Simulation summary

compound  space group  case  method  remark  result
4H-SiC  P6₃mc  pair made of C-site B and Si-site Mg (B_C–Mg_Si), 4H polytype, charge -1, on the C site with 4 Si at 1.89 Å and the Si site with 4 C at 1.89 to 1.90 Å, atom: Mg with 3 C at 2.05 to 2.06 Å and 1 B at 2.31 Å, part of the defect  r²SCAN  -  Bader charge of Mg (ground state) 1.54 e
monoclinic ZrO₂  -  pair made of Zr-site Mg and Zr-site Ti (Mg_Zr–Ti_Zr), charge -2, atom: Mg with 7 O at 2.08 to 2.53 Å, part of the defect  r²SCAN  -  Bader charge of Mg (ground state) 1.71 e
NbSi₂  P6₂22  migration of the Mg interstitial  r²SCAN  -  Bader charge of Mg (at the transition state) 1.54 e; magnetic moment of Mg (at the transition state) 0 μB; relaxation volume (at the transition state) 21.5 Å³; shortest Mg-Si distance (at the transition state) 2.36 Å; shortest Mg-Nb distance (at the transition state) 2.58 Å
MgO  Fm-3m  Ga on Mg's site next to a vacancy of O, charge -1  r²SCAN  leaves out electrons in basins with no nucleus  Bader charge of Mg (mean over 2 atoms 4.4 Å from the defect's centre) 1.67 e; Bader charge of Mg (one atom 5.4 Å from the defect's centre) 1.66 e